Calculations on the dissociation of adsorbed CH₃OH into adsorbed CH₃O and H on the Rh(211) surface precovered with 1.7 MeCp ligands per nm² (supercell area of 1.78 nm²) with optB88-vdW//rev-vdW-DF2 (remark: the same calculation in rev-vdW-DF2 missed its lab check on clean surfaces' barriers; the layer has a lower arrangement that the search missed; the clean surface's cell may differ in width) yield a TS energy shift, covered minus clean surface, gas-referenced of 0.05 eV. Calculations on the elementary step (CH₃)₂NNH₂* → CH₃N(CH₂)NH₂* + H* on Ru(0001) precovered with 1.9 cyclopentadienyl groups per nm² (supercell area of 1.59 nm²) with rev-vdW-DF2 (remark: this method missed its lab check on clean surfaces' barriers; the clean surface's cell may differ in width) yield a TS energy shift, covered minus clean surface, gas-referenced of 0.64 eV.